{"compound": "acetylacetone (enol) adsorbed on hydroxylated MgO(111), with 13.1 bridging OH per nm²", "system": "undissociated, 1.09 molecules/nm²", "method": "r2SCAN+rVV10", "remark": "at best metastable, as a reacted form is lower in r2SCAN+rVV10", "minimum H-bond length, surface O-H···O (H···acceptor distance) [Å]": 2.23}
{"compound": "SiH(NMe2)3 adsorbed on hydroxylated bixbyite In2O3(111), with 3.4 bridging OH per nm²", "system": "undissociated, 0.56 molecules/nm²", "method": "r2SCAN+rVV10", "remark": "at best metastable, as a reacted form is lower in r2SCAN+rVV10", "minimum H-bond length, surface O-H···N (H···acceptor distance) [Å]": 1.93, "largest change in Si–N bond distance upon adsorption [Å]": 0.022, "largest change in C–N bond distance upon adsorption [Å]": 0.020, "largest change in Si–H bond distance upon adsorption [Å]": 0.010}